Calculated properties

Calculations on the reaction Ti(N(CH3)2)3(Cp)* → Ti(cyclo[CCHCHCHCH])(N(CH3)2)3* + H* on Al-terminated Al3Ti(110) with rev-vdW-DF2 yield a C-H distance in the transition state (breaking bond) of 1.39 Å, a magnitude of the transition state's imaginary frequency (rigid slab) of 660 cm-1, a net Bader charge on the adsorbate in the transition state of -1.63 e and a zero-point correction to the forward barrier of -0.18 eV. Calculations on a Si3≡C• dangling bond near the Al₂O₃/4H-SiC(0001) interface (1.0 Å deep in 4H-SiC, interface 2, C-face (000-1) 4H-SiC/Al₂O₃) with HISS (remark: one site in one model; the same calculation in HSE06 failed its lab check) yield a transition level above valence band of 4H-SiC (0/-1) of 1.82 eV. Calculations on Ca on W's site in 2H-WS2 (P63/mmc) (with the pure elements as reservoirs) with rev-vdW-DF2 with HSE06 band edges (remark: not checked against measurements) yield a formation energy with Fermi level in mid gap of 1.95 eV and a most stable charge with Fermi level in mid gap of -2 e. Calculations on an O atom (bonded to 2 Ga and 1 Zn; 3.40 Å from the defect) at an O vacancy holding one H (charge +1; as H on metal; the missing O was bonded to 3 In and 1 Zn; nearest metals In at 1.8 Å, In at 2.5 Å, In at 2.8 Å, In at 2.9 Å and Zn at 3.0 Å) in InGaZnO₄ in a low-density amorphous state at 5.53 g/cm³ with LAK on r2SCAN geometries (remark: such values missed their lab check; a learned potential made the glass) yield a quadrupole coupling C_Q of ¹⁷O of 4.52 MHz. With LAK on r2SCAN geometries, we obtain for an In atom (bonded to 5 O; 3.48 Å from the defect) at an O vacancy (charge +2; the missing O was bonded to 2 In, 1 Ga and 1 Zn; nearest metals Zn at 2.1 Å, In at 2.4 Å, Ga at 2.5 Å, In at 2.7 Å and Zn at 3.3 Å) in a-In–Ga–Zn–O with cation ratio In:Ga:Zn = 3:1:1 (remark: such values missed their lab check, which had only other elements; a learned potential made the glass; includes a lasting rearrangement of the glass) a quadrupole coupling C_Q of ¹¹⁵In of -210 MHz. Calculations on interstitial O in wurtzite GaN (P63mc) (neutral, 1e20 defects/cm³, 300 K, relaxation-time approximation) with r2SCAN + T-matrix and Boltzmann transport (remark: this method missed its lab check; rough, as an atom is too loosely held to be harmonic) yield a phonon frequency (below which 50% of the heat is carried) of 3.6 THz and a phonon mean free path (below which 50% of the heat is carried) of 140 nm. Calculations on Sb on In's site in wurtzite InN (P63mc) (with the pure elements as reservoirs) with rev-vdW-DF2 with HSE06 band edges (remark: an unsure finite-size correction; not checked against measurements) yield a formation energy with Fermi level in mid gap of -0.94 eV and a most stable charge with Fermi level in mid gap of 2 e. Calculations on the surface reaction HCOOH_ads → CHOH_ads + O_ads on Mo(110) with 5.3 × 10¹⁴ cm⁻² of preadsorbed Cl (cell cross-section 1.12 nm^2) with optB88-vdW//rev-vdW-DF2 (remark: the same calculation in rev-vdW-DF2 missed its lab check on clean surfaces' barriers; the layer rearranges into a higher form than its reference, and a lower one may exist; the barrier may be too high, as the path starts above the reactants' lowest state) yield an activation barrier from the adsorbed reactant of 0.32 eV.